Compound, Space group, System, Method, Remark, Result
Mn₃PtC, "P4̄m2, No. 115", -, PBEsol+SOC, -, D(E) averaged from about 0.4 eV below to about 0.4 eV above E_F 0.747 states/eV per atom; maximum local spin moment 2.437 Bohr magnetons; max. abs. orbital moment on a single atom 0.061 Bohr magnetons
TaPd₂, "Cmcm, No. 63", (001) in-plane biaxial strain of +1.6%, MACE-MPA-0 (machine-learned potential), doubtful; without LO-TO splitting, highest phonon wavenumber at q = 0 (without LO–TO splitting) 196 cm-1
MnAlTe, "F4̄3m, No. 216", -, RPA@PBEsol, not the ground state; doubtful: it includes the strain energy of another functional's geometry, formation energy per atom 0.41 eV atom⁻¹
Mg₃Sc₄Rh, "P4/mmm, No. 123", -, SOGGA11, -, D(E) averaged from about 0.2 eV below to about 0.2 eV above E_F 0.985 states/eV per atom; maximum local spin moment 0.012 Bohr magnetons
wurtzite-stannite Cu₂CdSiS₄, -, -, r²SCAN, -, static ε_r 9.2
Fe4BiAs, Imma, -, PBEsol, -, total magnetic moment per atom 1.57 μ_B/atom
In₄GaAl₃P₈, "I4̄m2, No. 119", -, r²SCAN, -, volume 22.9 Å3/atom
LiLuSTe, "P3m1, No. 156", -, PBEsol, -, static ε_r 12.5
Rb2TeS2F4, C2/m, -, PBEsol, -, formation energy per atom -1.66 eV atom⁻¹
Zn₃HgSSe₂Te, "Pmm2, No. 25", -, PBEsol, -, formation energy per atom -0.50 eV atom⁻¹
Cr2In, I4/mmm, -, PBEsol, without LO-TO splitting, highest phonon wavenumber at q = 0 (without LO–TO splitting) 353 cm-1
ZrTa₃Al₂C₂, "P3m1, No. 156", -, HSE06, -, D(E) averaged from about 0.2 eV below to about 0.2 eV above E_F 0.282 states/eV per atom